Calculations on Co$_3$PtNi$_2$ in P2/m, No. 10 (+2.25% uniaxial strain along [010]) with PET-OMat-S (machine-learned potential) yield an atomic volume of 12 Å³ per atom.
With SevenNet-l3i5 (machine-learned potential), we obtain for Ta$_2$RuCo in P4/mmm, No. 123 (at 4 GPa) an atomic volume of 15 Å³ per atom.